Computed values

Within ωB97X-D3(BJ), the gas-phase reaction between Sn(CH3)4 and GeH2 yielding the insertion product Sn(GeH2CH3)(CH3)3 is found to have a Sn–C distance in the product (broken bond) of 3.74 Å, a residual Sn···C Mayer bond order in the product after cleavage of that bond of 0.00, a length of the newly formed Sn–Ge bond in the product of 2.57 Å, a Mayer bond order (MBO) of the newly formed Sn–Ge bond in the product of 0.89, a length of the newly formed Ge–C bond in the product of 1.96 Å and a Mayer bond order (MBO) of the newly formed Ge–C bond in the product of 1.06.